rev-vdW-DF2 predicts that Si-terminated C49-TiSi2(021) (lattice parameters a < c < b) covered with atomic titanium (surface cell area 1.36 nm²) (remark: lies above a mixture of thinner and denser layers in rev-vdW-DF2) has a surface work function at 8.8 adsorbates/nm² of 3.87 eV and a Δq_Bader per adsorbate (mean, negative for electron gain) at 8.8 nm⁻² of 0.60 e.